Computed values

At the HSE06 level, a Na atom occupying a Zn lattice site next to a Li atom occupying a Zn lattice site in B4 ZnO (remark: Li_Zn probably holds its hole too weakly here; a level of Na_Zn may be missing) shows a binding energy (positive if they attract) (Fermi level at mid-gap) of -0.53 eV and a binding energy (positive if they attract) (Fermi level at the conduction band's bottom) of -0.53 eV.
According to r2SCAN with HSE06 band edges, Pd vacancy in BaPdTeO6 (P312) (remark: further charges may be stable) has a transition level above valence band (0/-1) of 1.93 eV, a transition level below conduction band (0/-1) of 1.39 eV, a transition level above valence band (-1/-2) of 2.20 eV, a transition level below conduction band (-1/-2) of 1.12 eV, a transition level above valence band (-2/-3) of 2.76 eV and a transition level below conduction band (-2/-3) of 0.56 eV.
According to r2SCAN with HSE06 band edges, a Pr atom occupying a Cu lattice site in B1 Cu1 O2 (I-42d) (at the chemical potential limit most favorable to the defect) (remark: further charges may be stable) has a formation energy with Fermi level at valence band top (charge +2) of 2.20 eV.
According to r2SCAN with HSE06 band edges, C on O's site in Ba3ZnON2 (P4/mmm) (remark: further charges may be stable) has a zero phonon line (electron capture at charge 0) of 0.70 eV, a relaxation energy (electron capture at charge 0) of 0.48 eV, a mean phonon energy (electron capture at charge 0) of 29 meV, a lower bound on the Huang Rhys factor (electron capture at charge 0) of 16.8 and a classical barrier to nonradiative capture (electron capture at charge 0) of 0.03 eV.
At the r2SCAN with HSE06 band edges level, interstitial Zr in MgZrN2 (I41/amd) (remark: further charges may be stable) shows a transition level above valence band (+1/0) of 1.59 eV and a transition level below conduction band (+1/0) of 0.00 eV.
According to r2SCAN+U, the Ba7 Ca2 Cr2 Mn3 O20(001) surface (C2/m) (O-terminated, with a half layer of Ba and Cr beneath, from the bulk band edges) has an electron affinity of 3.31 eV.
According to r2SCAN, W hopping between interstitial positions in Si (diamond-cubic, 1+ charge state, unpaired electrons: 1) (remark: If the spin changes on the way, to 3 unpaired electrons, the barrier in r2SCAN could be as low as 2.05 eV; If the spin changes on the way, to 3 unpaired electrons, the barrier in HSE06 could be as low as 1.92 eV) has a migration barrier (in all three dimensions) of 2.16 eV.
At the r2SCAN with HSE06 band edges level, B10 H4 K4 O19 (C2/c) (remark: only lower bounds) shows a p type limit above valence band of 1.34 eV and a n type limit below conduction band of 2.51 eV.
At the r2SCAN with HSE06 band edges level, the H interstitial in arsenopyrite-type RhSb2 (at the chemical potential limit most favorable to the defect) shows a formation energy with Fermi level in mid gap of 1.34 eV.
At the HSE06 level, a N atom occupying an O lattice site in Ruddlesden-Popper Sr2HfO4 (4c site (0, 0.5, 0)) (remark: further charges may be stable; The perfect crystal gains by a distortion that a defect or a carrier set off in another calculation, so it is probably unstable at 0 K, and these numbers are for the undistorted form) shows a transition level above valence band (+3/+2) of 0.98 eV, a transition level below conduction band (+3/+2) of 4.28 eV, a transition level above valence band (+2/+1) of 1.55 eV, a transition level below conduction band (+2/+1) of 3.72 eV, a transition level above valence band (+1/-1) of 1.95 eV and a transition level below conduction band (+1/-1) of 3.32 eV.
At the r2SCAN+rVV10 with HSE06 band edges level, the H interstitial in Sc2 Se2 Te1 (Immm) shows a transition level above valence band (+1/-1) of 1.01 eV and a transition level below conduction band (+1/-1) of 0.32 eV.
At the r2SCAN level, the (111) surface of LaNiSb (F-43m) (ending in half a plane of La over Sb and, on the other side, ending in half a plane of La over Ni) shows a mean surface energy of 1.32 J/m², a filled surface states above valence top of 0.25 eV and a mean tensile surface stress averaged over directions of 1.6 N/m.
At the r2SCAN level, a neutral Nd vacancy in dhcp Nd (P63/mmc) (site 2a at 0 0 0, Nd-rich) shows a defect formation energy of 1.78 eV.
According to r2SCAN with HSE06 band edges, interstitial H in tetragonal scheelite BiVO4 (I41/a) (in the growth that favours it most) has a formation energy with Fermi level in mid gap of 0.32 eV.
At the r2SCAN with HSE06 band edges level, a Si atom occupying an As lattice site in As4 Mg1 (P4_12_12) (8b site (0.07, 0.68, 0.8)) shows a zero phonon line (electron capture at charge 0) of 1.12 eV, a relaxation energy (electron capture at charge 0) of 0.37 eV, a mean phonon energy (electron capture at charge 0) of 29 meV, a lower bound on the Huang Rhys factor (electron capture at charge 0) of 12.9, a classical barrier to nonradiative capture (electron capture at charge 0) of 0.39 eV and an emission peak if radiative (electron capture at charge 0) of 0.76 eV.
According to r2SCAN, NiIr2F9 (P321) has a net moment of 0.25 μB/atom.
At the r2SCAN level, the Ba2 O9 P2 Te1(001) surface (P-1) (O-terminated, with Ba beneath) shows an outer atoms move out from slab middle (O) of -0.15 Å.
According to r2SCAN, a Hf atom occupying an Al lattice site next to a Hf atom occupying an Al lattice site in θ-Al2O3 (remark: the host may rearrange around Hf_Al–Hf_Al(-1)) has a binding energy (positive if they attract) (Hf_Al(-1) + Hf_Al(0) → Hf_Al–Hf_Al(-1)) of 0.93 eV.
According to r2SCAN, the (01-15) surface of delafossite YCuO2 (R-3m) (ending in half a plane of Cu over YO2, from the bulk band edges) has an ionization energy of 4.48 eV.
According to r2SCAN with HSE06 band edges, a Te atom occupying an As lattice site in As2 Ru3 Ti2 (R3m) (Wyckoff position 3a (0, 0, 0.74)) (remark: further charges may be stable) has a transition level above valence band (+1/0) of 0.89 eV and a transition level below conduction band (+1/0) of 0.00 eV.
According to r2SCAN, a random alloy of CuIn0.5B0.5S2 (I-42d) has a mean nearest neighbour distances (In–S) of 2.45 Å and a mean nearest neighbour distances (B–S) of 1.99 Å.
At the r2SCAN+rVV10 level, Hf1 Si1 Te4 (Cmc2_1) shows an exfoliation energy of 23.0 meV/Å², an exfoliation energy of 83 meV/atom, a layer ionisation energy of 4.93 eV and a layer electron affinity of 3.90 eV.
According to r2SCAN, a random substitutional alloy of GdYWO6 (P2_12_12_1) has a volume of 13.2 Å³/atom.
At the r2SCAN level, the (110) surface of InS (Pnnm) (ending in S over S and In) shows an outer atoms move out from slab middle (S) of -0.91 Å.
According to r2SCAN+U, the (001) surface plane of angelellite (Fe4O3(AsO4)2) (O-terminated, with Fe beneath, from the bulk band edges) has an ionization energy of 7.00 eV.
According to r2SCAN+rVV10, Bi4 P6 S18 (P2_1/c) has an exfoliation energy of 36.9 meV/Å², an exfoliation energy of 87 meV/atom and an exfoliation energy without relaxing the layer of 46.7 meV/Å².
At the r2SCAN with HSE06 band edges level, the H interstitial in Cd1 F6 Pd1 (R-3) (at the chemical potential limit most favorable to the defect) shows a formation energy with Fermi level in mid gap of 0.50 eV.
According to HSE06, a random substitutional alloy of (LuxDy1−x)2O3 (x = 0.25) (Ia-3) (remark: 4f levels left out) has a calculated gap bowing of 0.19 eV.
At the r2SCAN level, the (121) surface of Mn2GeS4 (Pnma) (ending in S over 2 S, from the bulk band edges) shows an electron affinity of 4.48 eV.
According to r2SCAN+rVV10 with HSE06 band edges, a P atom occupying a Si lattice site in Ag2 Cd1 Se2 Si1 Te2 (C2) (at the chemical potential limit most favorable to the defect) (remark: further charges may be stable) has a formation energy with Fermi level in mid gap of 1.06 eV.
According to r2SCAN, the (100) surface of Sb3O7F (Cmmm) (ending in 2 O over Sb3O3F) has an outer atoms move out from slab middle (O) of 0.04 Å.
At the r2SCAN level, the C1 Hf6 N2(0001) surface (P-31m) (terminated by 3 Hf, with CN2 beneath) shows a tensile surface stress averaged over directions of 1.5 N/m.